Computed values

Task: estimate the DFT (PBEsol) result for ordered IrTe1.75Se0.25 (space group P3m1).
Answer: ω_log 9.3 meV, intrinsic London penetration depth 65 nm, coherence length ξ of the defect-free superconductor 79 nm, superconducting gap variation over the Fermi surface 35 % and λ × mean-squared phonon energy 131 meV²

Task: estimate the DFT (PBEsol) result for CdZrSc (space group I4mm).
Answer: ω_log 13.4 meV and λ × mean-squared phonon energy 97 meV²

Task: estimate the DFT (PBEsol) result for TiCuS2 (space group P63mc).
Answer: ω_log 14.8 meV, intrinsic London penetration depth 71 nm, coherence length ξ of the defect-free superconductor 72 nm, superconducting gap variation over the Fermi surface 70 % and λ × mean-squared phonon energy 297 meV²

Task: estimate the DFT (PBEsol) result for A15 SnNb3 (space group Pm-3n).
Answer: ω_log 14.0 meV, intrinsic London penetration depth 105 nm, coherence length ξ of the defect-free superconductor 1 nm, superconducting gap variation over the Fermi surface 33 % and λ × mean-squared phonon energy 748 meV²

Q: What does r2SCAN meta-GGA give for Al3Be5B4 (space group I-42m)?
A: The ω_log is 53.1 meV and the r2SCAN-calculated λ × mean-squared phonon energy is 938 meV².

Task: estimate the DFT (PBEsol) result for Tc4W3Zr (space group Im-3m).
Answer: ω_log 17.3 meV, intrinsic London penetration depth 42 nm, coherence length ξ of the defect-free superconductor 80 nm, superconducting gap variation over the Fermi surface 60 % and λ × mean-squared phonon energy 264 meV²

Q: What does DFT (PBEsol) give for PtIrAcRa (space group P3m1)?
A: The ω_log is 6.8 meV and the λ × mean-squared phonon energy is 11 meV².

Q: What does DFT (PBEsol) give for LaH (space group Fm-3m)?
A: The ω_log is 14.8 meV and the λ × mean-squared phonon energy is 202 meV².

Task: estimate the DFT (PBEsol) result for Ga2BaGe2 (space group I4/mmm).
Answer: ω_log 11.7 meV, intrinsic London penetration depth 38 nm, coherence length ξ of the defect-free superconductor 1341 nm and λ × mean-squared phonon energy 99 meV²

Task: estimate the DFT (PBEsol) result for PbAgBa4P (space group P4/mmm).
Answer: ω_log 7.2 meV and λ × mean-squared phonon energy 35 meV²

Q: What does DFT (PBEsol) give for Ti2TaGe (space group P4/mmm)?
A: The ω_log is 17.5 meV, the intrinsic London penetration depth is 60 nm, the coherence length ξ of the defect-free superconductor is 372 nm, the superconducting gap variation over the Fermi surface is 106 %, the λ × mean-squared phonon energy is 227 meV² and the thermodynamic critical magnetic field at 0 K is 11 mT.

Task: estimate the DFT (PBEsol) result for antiperovskite InLa3N (space group Pm-3m).
Answer: ω_log 13.0 meV, intrinsic London penetration depth 65 nm, coherence length ξ of the defect-free superconductor 4447 nm and λ × mean-squared phonon energy 129 meV²

Q: What does DFT (PBEsol) give for InPo (space group Fm-3m)?
A: The ω_log is 6.1 meV, the intrinsic London penetration depth is 36 nm, the coherence length ξ of the defect-free superconductor is 599 nm, the superconducting gap variation over the Fermi surface is 24 % and the λ × mean-squared phonon energy is 40 meV².

Task: estimate the DFT (PBEsol) result for Cu3Au-type Ir3Zr.
Answer: ω_log 15.9 meV, intrinsic London penetration depth 37 nm, coherence length ξ of the defect-free superconductor 1939 nm and λ × mean-squared phonon energy 122 meV²

Q: What does DFT (PBEsol) give for Rh3SrAs (space group P4mm)?
A: The ω_log is 13.0 meV, the intrinsic London penetration depth is 78 nm, the coherence length ξ of the defect-free superconductor is 382 nm and the λ × mean-squared phonon energy is 112 meV².

Q: What does DFT (PBEsol) give for La4Ac (space group R-3m)?
A: The ω_log is 6.4 meV, the intrinsic London penetration depth is 69 nm, the coherence length ξ of the defect-free superconductor is 10 nm, the superconducting gap variation over the Fermi surface is 13 % and the λ × mean-squared phonon energy is 105 meV².

Task: estimate the DFT (PBEsol) result for CsCl-type PdCa (space group Pm-3m).
Answer: ω_log 8.9 meV and λ × mean-squared phonon energy 28 meV²

Q: What does DFT (PBEsol) give for PbLi3 (space group Fm-3m)?
A: The ω_log is 11.9 meV, the intrinsic London penetration depth is 41 nm, the coherence length ξ of the defect-free superconductor is 1638 nm and the λ × mean-squared phonon energy is 249 meV².

Q: What does DFT (PBEsol) give for AlPt7 (space group Fm-3m)?
A: The ω_log is 10.7 meV, the intrinsic London penetration depth is 40 nm, the coherence length ξ of the defect-free superconductor is 793 nm and the λ × mean-squared phonon energy is 77 meV².

Q: What does DFT (PBEsol) give for PbIn4AgNa (space group P4/mmm)?
A: The ω_log is 5.0 meV, the intrinsic London penetration depth is 44 nm, the coherence length ξ of the defect-free superconductor is 188 nm, the superconducting gap variation over the Fermi surface is 22 % and the λ × mean-squared phonon energy is 51 meV².

Q: What does DFT (PBEsol) give for RhMgSb (space group F-43m)?
A: The ω_log is 12.3 meV, the intrinsic London penetration depth is 36 nm, the coherence length ξ of the defect-free superconductor is 1138 nm and the λ × mean-squared phonon energy is 112 meV².

Task: estimate the DFT (PBEsol) result for HfZrN (space group P3m1).
Answer: ω_log 18.2 meV, intrinsic London penetration depth 63 nm, coherence length ξ of the defect-free superconductor 47 nm, superconducting gap variation over the Fermi surface 52 % and λ × mean-squared phonon energy 554 meV²

Q: What does DFT (PBEsol) give for Al2YSi2 (space group P-3m1)?
A: The ω_log is 20.9 meV and the λ × mean-squared phonon energy is 208 meV².

Q: What does DFT (PBEsol) give for MoTi2 (space group P-3m1)?
A: The ω_log is 17.8 meV, the intrinsic London penetration depth is 56 nm, the coherence length ξ of the defect-free superconductor is 25 nm, the superconducting gap variation over the Fermi surface is 40 % and the λ × mean-squared phonon energy is 369 meV².

Q: What does DFT (PBEsol) give for TlSe (space group Fm-3m)?
A: The ω_log is 6.9 meV, the intrinsic London penetration depth is 44 nm, the coherence length ξ of the defect-free superconductor is 90 nm, the superconducting gap variation over the Fermi surface is 44 % and the λ × mean-squared phonon energy is 94 meV².

Q: What does DFT (PBEsol) give for ScY3S2 (space group P4mm)?
A: The ω_log is 12.6 meV, the intrinsic London penetration depth is 88 nm, the coherence length ξ of the defect-free superconductor is 1935 nm and the λ × mean-squared phonon energy is 102 meV².

Q: What does DFT (PBEsol) give for HgSrRa (space group I4mm)?
A: The ω_log is 5.7 meV, the intrinsic London penetration depth is 64 nm, the coherence length ξ of the defect-free superconductor is 4503 nm and the λ × mean-squared phonon energy is 18 meV².

Q: What does DFT (PBEsol) give for Zn3RuSc2 (space group R-3m)?
A: The ω_log is 15.2 meV, the intrinsic London penetration depth is 53 nm, the coherence length ξ of the defect-free superconductor is 1370 nm, the λ × mean-squared phonon energy is 125 meV² and the thermodynamic critical magnetic field at 0 K is 3 mT.

Q: What does DFT (PBEsol) give for C15 Al2Ca?
A: The ω_log is 24.0 meV and the λ × mean-squared phonon energy is 220 meV².

Q: What does DFT (PBEsol) give for TcMo2B2 (space group P4/mbm)?
A: The ω_log is 22.3 meV, the intrinsic London penetration depth is 48 nm, the coherence length ξ of the defect-free superconductor is 21 nm, the superconducting gap variation over the Fermi surface is 17 % and the λ × mean-squared phonon energy is 837 meV².

Q: What does DFT (PBEsol) give for Tl5Se3 (space group R-3m)?
A: The ω_log is 6.4 meV, the intrinsic London penetration depth is 77 nm, the coherence length ξ of the defect-free superconductor is 667 nm and the λ × mean-squared phonon energy is 44 meV².

Task: estimate the DFT (PBEsol) result for Al2CaLi (space group R-3m).
Answer: ω_log 21.3 meV, intrinsic London penetration depth 51 nm, coherence length ξ of the defect-free superconductor 1688 nm and λ × mean-squared phonon energy 246 meV²